First-principles data

We ran DFT-r2SCAN on a Si dangling bond (backed by three C) near the interface of SiO2 on the polar faces of 4H-SiC (0.8 Å into the 4H-SiC from interface 1, the Si face, (0001), of 4H-SiC against SiO2) (remark: one site in one model; shallow levels aren't counted) and found that its stable charge state q at EF = EV (4H-SiC) is 1 e and its q(EF = EC), 4H-SiC is 0.00 e.